First-principles data

MoTa (space group Cmmm, orthorhombic), (010) face, 9.3 Å thick layer by GGA-PBEsol (remark: doubtful: it includes the strain energy of another functional's geometry) -> γ_surf 2.8 J/m²
Au4Cu (space group R-3m), (10-11) surface, 7.6 Å film by GGA-PBE -> average distance from each atom to its closest neighbor 2.721 Å, film thickness (nucleus to nucleus) 6.656 Å, shortest interatomic distance 2.608 Å
SnHfO4 (space group Cmmm, orthorhombic), (100) face, 6.7 Å thick layer by LDA -> ionisation energy 8.0 eV
TlGaSSe (space group P3m1) by SevenNet-0+D3(BJ) (machine-learned potential) -> formation energy -0.4 eV/atom
Ni2Co3Si10 (space group P-1, triclinic), Fe_Ni defect, 1 out of 4 by r²SCAN -> energy of substitution 1.0 eV
tetragonal hafnium dihydride, neutral V_Hf defect, 48-atom simulation cell by r²SCAN -> average DOS within approximately ±0.4 eV of the Fermi level 0.193 states/eV per atom
Ti (space group P6/mmm) by LDA (VWN) -> average DOS within approximately ±0.2 eV of the Fermi level 0.983 states/eV per atom, average Fermi velocity 2.323 10⁵ m/s
AgCuIn4 (space group I422) by SevenNet-0 (machine-learned potential) -> cell volume per atom 22 Å³ per atom